Computed values

| Crystal | System | Theory | Product bond length r(B–Si) for the newly formed bond [Å] |
|---|---|---|---|
| Si(100)-(2×1):H (one H per dimer atom) | reaction Si-H* + B(OEt)3 → Si-B(OEt)2* + EtOH (ligand exchange on a hydrogen-ended surface), 1.18 nm² cell | r2SCAN+rVV10 | 2.05 |